Q: What does r2SCAN+rVV10 give for an unsupported 6-cation-layer HfO<sub>2</sub> (-111) slab cleaved from the monoclinic P21/c phase (surface loading of 2 H<sub>2</sub>O for every 44 Å² of each face) (remark: not checked against measurements)?
A: The mean bond length in cation layer 1 (counted from the surface, mean of both faces) is 2.128 Å, the mean bond length in cation layer 2 (counted from the surface, mean of both faces) is 2.124 Å and the mean bond length in cation layer 3 (counted from the surface, mean of both faces) is 2.123 Å.

Q: What does r2SCAN+rVV10 give for an unsupported 6-cation-layer Hf<sub>0.5</sub>Zr<sub>0.5</sub>O<sub>2</sub> (100) slab cleaved from the monoclinic P21/c phase (layer-by-layer Hf/Zr alternation, 1 O per surface exchanged for F (2 F per O) in a 27 Å² cell) (remark: not checked against measurements)?
A: The mean bond length in cation layer 1 (counted from the surface, mean of both faces) is 2.071 Å, the mean bond length in cation layer 2 (counted from the surface, mean of both faces) is 2.133 Å and the mean bond length in cation layer 3 (counted from the surface, mean of both faces) is 2.135 Å.

Q: What does r2SCAN+rVV10 give for a substrate-free GeO<sub>2</sub> film (tetragonal rutile, P42/mnm) with (101) orientation and 6 layers of cations (2×1 cell, 2 × (O → 2 F) on each face, 46 Å² cell) (remark: not checked against measurements)?
A: The mean bond length in cation layer 1 (counted from the surface, mean of both faces) is 1.842 Å, the mean bond length in cation layer 2 (counted from the surface, mean of both faces) is 1.889 Å and the mean bond length in cation layer 3 (counted from the surface, mean of both faces) is 1.888 Å.